Simulation summary

Compound	Space group	System	Method	Remark	Prefactor A of the repulsive energy per unit length A/w² between steps a distance w apart [meV Å]
ruthenium	P6₃/mmc, No. 194	[1̄21̄0] step on the (101̄0) surface, unreconstructed, monatomic height	LDA on rescaled PBEsol geometries	not checked against measurements; not resolved from the numerical error	443
copper	Fm3̄m, No. 225	[010] step on the (100) surface, unreconstructed, monatomic height	PBEsol	not checked against measurements; not resolved from the numerical error	122
ruthenium aluminide	Pm3̄m, No. 221	[011]-oriented step edge on the aluminum-terminated (100) face, unreconstructed, monatomic height	LDA on rescaled PBEsol geometries	not checked against measurements; not resolved from the numerical error	284
rhodium	Fm3̄m, No. 225	close-packed B-type step (triangular microfacet) on the (111) surface, unreconstructed, monatomic height	r2SCAN+rVV10 on rescaled PBEsol geometries	not checked against measurements; run without spin, though a magnetic state lies lower; not resolved from the numerical error	193
tantalum	Im3̄m, No. 229	[11̄1] step on the (110) surface, unreconstructed, monatomic height	r2SCAN+rVV10 on rescaled PBEsol geometries	not checked against measurements; run without spin, though a magnetic state lies lower; not resolved from the numerical error	449
tungsten	Im3̄m, No. 229	[001] step on the (110) surface, unreconstructed, monatomic height	RPBE on rescaled PBEsol geometries	not checked against measurements; not resolved from the numerical error	-298